Calculated properties

We ran optB88-vdW on hexagonal Ga$_{2}$Pt$_{4}$TaSc [No. 187] and found that its DOS near E$_{F}$ (about ±0.2 eV) is 0.462 states/eV per atom.
When orthorhombic Ni$_{5}$PdFe$_{3}$Mn [No. 25] is calculated with LDA (remark: doubtful: it includes the strain energy of another functional's geometry), the formation energy is 0.04 eV per atom.
We ran PBEsol on tetragonal AuPdSb$_{4}$ [No. 123] and found that its DOS near E$_{F}$ (about ±0.2 eV) is 0.347 states/eV per atom, its Hill shear modulus is 15.82 GPa, its isotropic Young's modulus in the Voigt–Reuss–Hill (VRH) scheme is 44.88 GPa, its second-order elastic constant C$_{11}$ is 111.1 GPa, its second-order elastic constant C$_{12}$ is 89.68 GPa and its second-order elastic constant C$_{13}$ is 73.94 GPa.
When orthorhombic SnTe (tin(II) telluride) [No. 62] (under biaxial strain of +2.4% in the (100) plane) is calculated with r2SCAN+rVV10, the maximum first-shell Te–neighbour separation r$_{max}$ is 3.003 Å and the strain component in the direction normal to (100) is -0.911 %.
We ran GW (G₀W₀@r2SCAN) on SiH4 [C2/c] and found that its theoretical VBM–CBM gap is 9.34 eV.
We ran LDA on a 2D sheet of Ge$_{2}$Bi$_{2}$Se$_{5}$ and found that its orientationally averaged effective hole mass (harmonic average) is 0.718 m0.
When Cd4OS3 [Pmn21] is calculated with SevenNet-l3i5 (machine-learned potential), the incompressibility is 61 GPa.
We ran r2SCAN on cubic InSc$_{3}$O [No. 221] (uniaxially strained by +1% along [111]) and found that its lattice parameter a is 4.452 Å, its ρ is 5.001 g/cm^3, its average nearest-neighbour interatomic distance is 2.408 Å, its shortest O nearest-neighbour distance is 2.226 Å, its maximum first-shell O–neighbour separation r$_{max}$ is 2.226 Å and its ⟨ε$_{⊥}$⟩ is -0.221 %.
We ran TPSS on tetragonal PdRuSi [No. 129] (remark: doubtful: it includes the strain energy of another functional's geometry) and found that its formation energy is -0.30 eV per atom.
We ran r2SCAN on monoclinic Ni$_{4}$La$_{2}$Sb$_{2}$CN [No. 12] (uniaxially strained by +0.75% along [010]) and found that its DOS near E$_{F}$ (about ±0.2 eV) is 0.675 states/eV per atom, its E(ε) − E(0) is 0.326 meV/atom and its σ$_{uniaxial}$ (tensile > 0) is 0.876 GPa.
When monoclinic Fe$_{3}$Cu$_{3}$Co$_{2}$ [No. 6] is calculated with r2SCAN, the formation energy is 0.08 eV per atom.
We ran PBEsol on orthorhombic Cu$_{4}$AuRu [No. 47] and found that its average volume per atom is 12.7 Å3/atom.